GGA-PBEsol gives the (010) surface of Mn2Co3Al [Cmmm] (5.9 Å film) a density of states within about 0.2 eV of the Fermi energy of 1.041 states/eV per atom, a spin polarisation near the Fermi level of 12.35 % and a maximum local spin moment of 2.942 Bohr magnetons.

SG4 gives NbW₃Mo₂ [P4/mmm] a density of states within about 0.2 eV of the Fermi energy of 0.471 states/eV per atom.

MGGAC predicts that the (110) surface of Nb3SiN [Cmcm] (12.5 Å film) has a density of states within about 0.2 eV of the Fermi energy of 0.506 states/eV per atom.

r²SCAN+rVV10 predicts that Co₂NiGa₃(110) [P4/mmm] (7.9-Å-thick slab) has a density of states within about 0.2 eV of the Fermi energy of 0.422 states/eV per atom, a spin polarisation near the Fermi level of -28.11 % and a maximum local spin moment of 1.246 Bohr magnetons.

HSE gives Zr₂PtSi₂Ge(100) [Pmn2₁] (6.0-Å-thick slab) a density of states within about 0.2 eV of the Fermi energy of 0.393 states/eV per atom.

HSE predicts that the (11-20) surface of Hf4GaAsN2 [P-6m2] (6.6 Å film) has a density of states within about 0.2 eV of the Fermi energy of 0.413 states/eV per atom.

HSE03 gives Pt₄NiAg(110) [P4/mmm] (7.8-Å-thick slab) a density of states within about 0.2 eV of the Fermi energy of 0.453 states/eV per atom, a spin polarisation near the Fermi level of -5.43 % and a maximum local spin moment of 1.404 Bohr magnetons.

GGA-PBEsol gives PtAu₄Ag(010) [Cmc2₁] (14.8-Å-thick slab) (remark: doubtful: this method may have relaxed the cell to another structure than the given one) a density of states within about 0.2 eV of the Fermi energy of 0.374 states/eV per atom.

r²SCAN+SOC predicts that ZrPtSi₂(001) [Cmcm] (5.9-Å-thick slab) has a density of states within about 0.2 eV of the Fermi energy of 0.632 states/eV per atom.

SOGGA predicts that Pd₂NiF₈(100) [C2/m] (13.4-Å-thick slab) (remark: not the ground state; doubtful: the run may have ended in a false, metastable or unconverged electronic or spin state) has a density of states within about 0.2 eV of the Fermi energy of 0.457 states/eV per atom, a spin polarisation near the Fermi level of -8.62 % and a maximum local spin moment of 0.915 Bohr magnetons.

r²SCAN+D3(BJ)+SOC gives the (11-20) surface of LaScSe2 [R-3m] (15.9 Å film) a density of states within about 0.2 eV of the Fermi energy of 0.651 states/eV per atom.

optB88-vdW predicts that Ru5Pt4 [I4/mmm] has a density of states within about 0.2 eV of the Fermi energy of 0.921 states/eV per atom.